Relaxed structures from a DFT study of Ir on Sn's site in Zn2SnO4 (P4122)

They can include metastable forms and reference structures, such as a clean host or a free molecule. Learned potentials proposed many of the starting structures, and made any amorphous part.

A periodic cell (IrO64Sn15Zn32, charge -1), relaxed in DD-RSH-CAM with forces of up to 0.11 eV/Å left:
112
Lattice="6.133 6.133 -8.6148 6.133 -6.133 -8.6148 -6.133 6.133 -8.6148" pbc="T T T"
Zn 4.739 6.135 -23.699
O 4.54 3.198 -21.643
O 4.554 6.04 -21.589
Zn 6.135 4.739 -21.542
O 7.725 3.2 -21.434
O 2.936 4.544 -19.491
O 6.227 1.579 -19.351
Sn 7.581 3.067 -19.383
O 6.226 4.558 -19.436
O 2.904 1.57 -19.289
O 9.061 1.596 -19.282
O 2.931 7.722 -19.282
Zn 4.578 4.561 -18.295
O 1.584 0.095 -17.304
O 7.71 0.097 -17.284
O 1.561 2.942 -17.335
O 7.732 2.94 -17.339
O 1.579 6.228 -17.279
O 1.594 9.065 -17.339
O 4.547 0.096 -17.161
O 10.688 0.097 -17.181
Zn 0.057 1.395 -17.218
Zn 6.075 1.394 -17.247
Ir 3.065 1.509 -17.235
Sn 9.199 1.456 -17.232
O 4.553 6.227 -17.186
Sn 3.066 7.587 -17.232
O 4.569 2.941 -17.129
Zn 1.553 4.562 -16.169
Zn 7.67 4.58 -16.151
O 3.228 1.571 -15.178
O 9.336 1.595 -15.183
O 3.201 7.721 -15.182
Zn 4.691 0.012 -15.123
O -0.095 1.579 -15.114
O 6.054 1.578 -15.119
Sn 4.67 3.047 -15.096
Sn -1.449 3.067 -15.082
Zn -1.4 6.134 -15.075
Zn 4.729 6.122 -15.082
O -0.093 7.711 -15.128
Sn -1.449 9.202 -15.078
O 9.333 -1.595 -14.973
O 3.195 4.544 -14.974
O -0.094 4.558 -15.029
O 6.034 4.551 -15.025
O -0.09 10.688 -15.034
Zn 1.582 1.542 -14.043
Zn 7.674 1.545 -14.008
Zn 1.548 7.68 -14
O 4.535 -2.937 -13.029
O 4.553 -0.097 -12.968
O -1.594 3.2 -13.032
O 4.536 3.2 -13.03
O -1.582 6.042 -12.971
O 4.547 6.041 -12.973
Sn 3.067 -1.453 -12.926
Sn 9.199 -1.458 -12.921
Zn 6.134 -1.393 -12.928
O 1.581 -0.091 -12.879
O 7.718 -0.092 -12.877
Zn -0.003 4.738 -12.922
Sn 3.066 4.675 -12.929
Zn 6.131 4.739 -12.923
O 1.578 6.04 -12.875
O 7.729 -2.933 -12.819
O 1.592 3.197 -12.822
O 7.729 3.195 -12.822
Zn 4.586 1.547 -11.858
Zn -1.549 1.548 -11.85
Zn -1.582 7.675 -11.807
O 2.932 -1.592 -10.876
O -3.194 4.521 -10.883
O 2.933 4.538 -10.876
Sn 7.595 -3.087 -10.754
O 6.232 -1.582 -10.825
Zn 1.399 0 -10.775
Zn 7.536 -0.01 -10.768
Sn 1.448 3.07 -10.773
Sn 7.584 3.066 -10.773
O 0.089 4.555 -10.817
O 6.228 4.552 -10.825
Zn 1.393 6.135 -10.766
O 6.21 -4.555 -10.732
O 0.092 1.578 -10.722
O 2.929 1.595 -10.665
O 6.225 1.576 -10.725
Zn 4.596 -1.553 -9.699
Zn -1.568 4.636 -9.671
Zn 4.595 4.598 -9.696
O 1.578 0.094 -8.663
O 1.594 2.935 -8.722
O 4.554 0.094 -8.572
Zn -0.004 1.397 -8.616
Zn 6.136 1.397 -8.619
Sn 3.066 1.455 -8.617
O 4.532 -3.193 -8.511
O -1.595 2.932 -8.511
O 4.538 2.936 -8.514
Zn -4.567 4.635 -7.565
Zn 1.537 4.598 -7.539
O 3.202 1.594 -6.569
O -0.093 1.576 -6.51
Sn -1.452 3.066 -6.462
O 3.2 -1.593 -6.359
O -2.94 4.522 -6.353
O -0.096 4.552 -6.411
Zn 1.546 1.547 -5.377
Sn 3.064 -1.453 -4.309
O 1.578 -0.097 -4.266
Zn -1.542 1.545 -3.228
Zn 1.44 0.013 -2.113

A periodic cell (IrO64Sn15Zn32, charge +1, net moment 2 μB), relaxed in DD-RSH-CAM:
112
Lattice="6.133 6.133 -8.6148 6.133 -6.133 -8.6148 -6.133 6.133 -8.6148" pbc="T T T"
Zn 4.737 6.134 -23.689
O 4.544 3.2 -21.634
O 4.558 6.042 -21.586
Zn 6.135 4.734 -21.528
O 7.729 3.198 -21.423
O 2.931 4.547 -19.491
Sn 7.588 3.063 -19.375
O 6.222 4.545 -19.42
O 6.227 1.573 -19.308
O 9.072 1.59 -19.271
O 2.928 7.744 -19.276
O 2.958 1.603 -19.194
Zn 4.573 4.613 -18.334
O 7.712 0.081 -17.273
O 1.644 2.908 -17.329
O 7.717 2.921 -17.327
O 1.583 6.227 -17.276
O 1.6 9.083 -17.328
O 4.47 0.14 -17.17
O 10.705 0.1 -17.182
O 1.729 0.189 -17.192
Zn 6.14 1.374 -17.227
Sn 9.196 1.446 -17.223
Ir 3.045 1.48 -17.227
O 4.55 6.222 -17.183
Sn 3.069 7.591 -17.229
O 4.419 2.876 -17.149
Zn 1.553 4.606 -16.131
Zn 1.573 10.648 -16.082
O 3.199 1.556 -15.24
O 6.031 1.579 -15.153
O 9.336 1.593 -15.178
O 3.207 7.725 -15.179
Zn 4.723 -0.006 -15.067
O -0.086 1.584 -15.148
Sn -1.456 3.07 -15.072
Sn 4.669 3.054 -15.075
O 6.025 4.536 -15.055
Zn -1.394 6.137 -15.075
Zn 4.737 6.13 -15.078
O -0.084 7.716 -15.121
Sn -1.447 9.197 -15.073
O 3.209 -1.601 -14.956
O 9.342 -1.594 -14.97
O 3.201 4.521 -14.969
O -0.091 4.553 -15.027
O -0.084 10.691 -15.031
Zn 1.531 1.542 -13.999
Zn 7.676 1.548 -14.002
Zn 1.553 7.675 -13.992
O 4.552 -2.936 -13.016
O 4.552 -0.09 -12.969
O -1.597 3.204 -13.024
O 4.534 3.183 -13.035
O -1.582 6.045 -12.962
O 4.562 6.028 -12.967
Sn 3.072 -1.458 -12.906
Zn 6.132 -1.394 -12.922
Sn 9.203 -1.448 -12.928
O 1.583 -0.095 -12.877
O 7.709 -0.093 -12.875
Zn 0 4.736 -12.918
Sn 3.067 4.674 -12.916
Zn 6.134 4.722 -12.937
O 1.583 6.036 -12.87
O 7.741 -2.945 -12.806
O 1.591 3.195 -12.818
O 7.716 3.212 -12.816
Zn -1.548 1.548 -11.843
Zn 4.579 1.542 -11.831
Zn -1.515 7.678 -11.841
Zn 4.589 7.67 -11.84
O 2.929 -1.594 -10.863
O 2.929 4.535 -10.87
O -3.226 4.579 -10.868
Sn 7.593 -3.05 -10.77
O 6.229 -1.583 -10.802
Zn 1.397 0.001 -10.764
Zn 7.527 0.012 -10.77
Sn 1.445 3.064 -10.764
Sn 7.579 3.076 -10.764
O 0.084 4.556 -10.807
O 6.236 4.578 -10.795
Zn 1.407 6.125 -10.766
O 6.259 -4.569 -10.688
O 0.088 1.576 -10.718
O 2.927 1.592 -10.661
O 6.224 1.589 -10.713
Zn 4.579 -1.537 -9.684
Zn -1.566 4.593 -9.702
Zn 4.58 4.582 -9.683
O 1.581 0.091 -8.661
O 1.592 2.928 -8.717
Zn 6.099 -4.681 -8.618
O 4.555 0.094 -8.562
Zn 0.003 1.395 -8.616
Zn 6.131 1.395 -8.611
Sn 3.067 1.453 -8.614
O 4.542 -3.199 -8.511
O -1.6 2.947 -8.507
O 4.543 2.933 -8.507
Zn 1.551 -1.547 -7.545
Zn 1.552 4.572 -7.536
O 3.208 1.593 -6.565
O -0.09 1.574 -6.513
Sn -1.443 3.061 -6.454
O 3.201 -1.593 -6.357
O -0.096 4.559 -6.417
Zn 1.555 1.552 -5.405
Sn 3.068 -1.451 -4.313
O 1.579 -0.087 -4.276
Zn 1.397 0.009 -2.227
